First-principles data

compound, symmetry, case, theory, result
ZnV2O4, R3m, "neutral V vacancy (4-fold site), 28-atom cell", DFT (r2SCAN), total spin moment per cell 11 μB; maximum site-projected spin moment 1.452 μB
Al3PAs2, Pm, "C substituting for P (site 1 of 2), 1 in 8", DFT-PBEsol, substitution energy 2.37 eV